Calculated properties

CuAl2-type dichromium boride
functional: r2SCAN
E_f: -0.2 eV/atom

tetragonal ordered Mg0.5Zn0.5Rh2Te (P4mm, tetragonal)
functional: r2SCAN
magnetic moment: 0.0 μ_B/atom

tetragonal Be7Cu16PbSi7SnTe32 (P-42m, tetragonal)
functional: HSEsol
magnetic moment: 0.0 μ_B/atom

trigonal CClIY2 (P3m1, trigonal)
functional: rev-vdW-DF2
magnetic moment: 0.0 μ_B/atom

cubic Be4GaRh (F-43m, cubic)
functional: r2SCAN
E_f: -0.4 eV/atom

KCuU2V2O12 (Pc)
functional: r2SCAN
average volume per atom: 17 Å3/atom

orthorhombic C2SiTh (P212121, orthorhombic)
functional: HSE06
computed E_g (direct): 1.51 eV
computed E_g (with SOC): 1.10 eV

orthorhombic AuIr3Mn2Pd (Cmmm, orthorhombic)
functional: r2SCAN
average volume per atom: 15 Å3/atom

Ba2Ta2O7 (I4/mmm)
functional: G₀W₀@r2SCAN
one-shot GW band gap: 4.10 eV

tetragonal AgAsOTh (I4/mmm, tetragonal)
functional: r2SCAN
average volume per atom: 19 Å3/atom

triclinic La2Mo2O9 (LAMOX) (P1, triclinic)
functional: HSE06
average volume per atom: 14 Å3/atom

(01-11) trigonal Te2TiTl surface (P-3m1, trigonal)
functional: r2SCAN
surface energy per unit area: 0.3 J/m²

Fe2Ni3Al (P4/mmm)
functional: r2SCAN
G: 88 GPa
Young's modulus: 227 GPa

Be2GeSiP4 (I-4)
functional: G₀W₀@r2SCAN (with r2SCAN's spin-orbit coupling added)
computed minimum direct band gap (G0W0+SOC): 2.12 eV
computed minimum direct gap minus fundamental gap from G0W0 with spin-orbit coupling: 0.34 eV

tetragonal B2BeGe2O8 (I41/acd, tetragonal)
functional: r2SCAN
G: 172 GPa
Young's modulus: 425 GPa

orthorhombic ordered Rb0.5K0.5HgF3 (Pmc21, orthorhombic)
functional: DD-r2SCANH with spin-orbit coupling
energy by which the lowest direct gap exceeds the band gap with the DD-r2SCANH functional: 0.00 eV